| formula | space group | system | theory | remark | result |
|---|---|---|---|---|---|
| C2 Hf1 Si1 | P3m1 | - | r²SCAN | - | lattice parameter a 3.305 Å; lattice parameter c 11.07 Å; density ρ 7.312 g/cm³; avg. NN distance rNN 1.982 Å |
| ordered W0.75Mo0.25Se2 | Pmm2 | - | LDA | - | computed E_gap 0.87 eV |
| PbSi | I-4m2 | - | rSCAN | - | electronic DOS in a window of about ±0.2 eV centered on the Fermi energy 0.439 states/eV per atom; ⟨vF⟩ 12.26 10⁵ m/s |
| Cu3Au-type Ni3Pt | - | - | GGA-PBE | - | elastic tensor component C44 122.7 GPa; maximum local spin moment 0.729 μB; Poisson's ratio (Voigt–Reuss–Hill average) 0.306; aggregate compressional wave velocity VP 5.079 km s⁻¹; S-wave velocity of the polycrystalline material 2.687 km s⁻¹; Debye temperature derived from elastic moduli 388.3 K |
| CPH6F | - | sheet | HSE06@PBE | doubtful | conduction band minimum below the vacuum level 2.43 eV |
| ZnSnN2 | R-3m | - | GGA-PBEsol | doubtful: the cell is unstable against strain in DFT | elastic tensor component C11 368.3 GPa; elastic tensor component C12 120.8 GPa; elastic tensor component C13 85.33 GPa; elastic tensor component C33 332.4 GPa; elastic tensor component C44 14.44 GPa |
| Nb1 Si4 Ta1 Ti2 | Pmm2 | - | PET-MAD-S 1.6 (machine-learned potential) | - | lowest optical phonon frequency at Γ (imaginary shown as negative) 65.11 cm^-1 |
| Nb3 S6 Se2 Sn1 | - | 2D form, in-plane strain: +6%, biaxial | WC | - | work function 5.46 eV |
| α-silicon nitride | - | shear strain of +5.4% between the [0001] and [1-100] directions | GGA-PBEsol | - | strain energy 11.62 meV per atom; shear component of the stress tensor 6.474 GPa |
| Cd1 In4 O8 Zn1 | F-43m | - | MACE-MPA-0+D3(BJ) (machine-learned potential) | without LO-TO splitting | maximum zone-center phonon frequency (no LO-TO splitting) 613 cm^-1 |
| Mg2 Ni1 | I4/mcm | - | MACE-MPA-0 (machine-learned potential) | - | lowest optical phonon frequency at Γ (imaginary shown as negative) 50.85 cm^-1 |
| S1 Se1 Sn1 | P2/m | uniaxial [001] strain of +2% | PBE+D3(BJ) | - | longest center-to-vertex distance in the S coordination polyhedron 2.631 Å; average lateral strain -0.665 % |
| sinoite (disilicon dinitride oxide) | - | +2.4% (001) biaxial strain | GGA-PBEsol | doubtful | strain energy 14.78 meV per atom |
| Co1 Mn1 Ni1 W1 | Fmmm | +0.75% (001) biaxial strain | r²SCAN | - | volume per atom 11.7 Å³/atom |
| I1 P1 Sn2 | Pmc2_1 | -1.5% (100) biaxial strain | rev-vdW-DF2 | - | longest center-to-vertex distance in the Sn coordination polyhedron 2.685 Å; lattice strain Δd/d0 of the (100) planes 1.198 % |
| H1 Na1 O4 Te1 | P2_1/c | - | GGA-PBE | - | volume per atom 14.9 Å³/atom |